Computed values

According to r2SCAN, GePtU(1 0 1) (space group Imm2, no. 44) (2 Ge termination above 2 Pt) has a vacuum work function of 5.07 eV. According to r2SCAN, the (010) surface of Mo2RhIr (space group Pmm2) (ending in MoIr over MoRh) has a vacuum work function of 4.88 eV. According to r2SCAN, F$_{6}$MgRh(0001) (space group R$\bar{3}$, no. 148) (Mg termination above 3 F) has a vacuum work function of 8.51 eV. According to r2SCAN, AgBaCa(1 0 0) (space group P2$_{1}$/c, no. 14) (Ba termination above Ag) has a vacuum work function of 2.26 eV. At the r2SCAN level, FeGa$_{8}$Tb$_{2}$(1 0 1) (space group P4/mmm, no. 123) (Ga termination above Tb) shows a vacuum work function of 3.59 eV. According to r2SCAN, NbS(21$\bar{3}$1) (space group P$\bar{6}$m2, no. 187) (Nb termination above S) has a vacuum work function of 4.40 eV. At the r2SCAN level, CIn$_{2}$La$_{6}$O(1 1 0) (space group Fm$\bar{3}$m, no. 225) (a half-occupied layer of La termination above La$_{2}$In$_{2}$CO) shows a vacuum work function of 2.71 eV. At the r2SCAN level, the (110) surface of ZnMn2S4 (space group Fd-3m) (ending in half a plane of S over ZnMnS2) shows a vacuum work function of 5.78 eV. At the r2SCAN level, BLaRh$_{3}$(1 1 1) (space group Pm$\bar{3}$m, no. 221) (LaRh$_{3}$ termination above B) shows a vacuum work function of 3.71 eV. According to r2SCAN+rVV10, LaSb$_{2}$(1 0 1) (space group Cmce, no. 64) (La termination above Sb) has a vacuum work function of 3.97 eV. At the r2SCAN level, S$_{4}$Sc$_{5}$Se(0 1 1) (space group Immm, no. 71) (a half-occupied layer of Se termination above Sc) shows a vacuum work function of 3.32 eV. At the r2SCAN level, La$_{2}$MgPt$_{4}$Si$_{3}$(1 0 0) (space group P$\bar{4}$m2, no. 115) (LaMgPt$_{2}$Si termination above LaPt$_{2}$Si$_{2}$) shows a vacuum work function of 3.84 eV. According to r2SCAN, Ba$_{2}$N$_{2}$Rh(1 0 1) (space group I4/mmm, no. 139) (Ba termination above N) has a vacuum work function of 1.56 eV. According to r2SCAN+rVV10, Sb$_{16}$Se$_{3}$(10$\bar{1}$4) (space group R$\bar{3}$m, no. 166) (Se termination above Sb) has a vacuum work function of 4.39 eV. According to r2SCAN, NbPdZr$_{2}$(1 0 1) (space group P4/mmm, no. 123) (a half-occupied layer of Nb termination above Zr) has a vacuum work function of 3.47 eV. At the r2SCAN level, La$_{2}$Mo$_{2}$O$_{7}$(1 0 0) (space group Pnnm, no. 58) (O termination above La) shows a vacuum work function of 3.71 eV.